amorphous InGaZnO4, O atom (bonded to 1 In, 1 Ga and 1 Zn; 3.24 Å from the defect) at an O vacancy (charge 0; the missing O was bonded to 3 In and 1 Ga; nearest metals In at 1.9 Å, In at 2.0 Å, In at 2.5 Å, Ga at 2.5 Å and Ga at 2.9 Å)
functional: r2SCAN meta-GGA
remark: such values missed their lab check; a learned potential made the glass
C_Q (e²qQ/h) of ¹⁷O: -4.67 MHz
quadrupole asymmetry parameter η: 0.51